First-principles data

SiC [P63mc, #186], B4 structure, fully relaxed (pure) shear in the (10-10)[-12-10] system by DFT (r2SCAN) (remark: not checked against measurements) → engineering shear strain at peak shear stress 28 %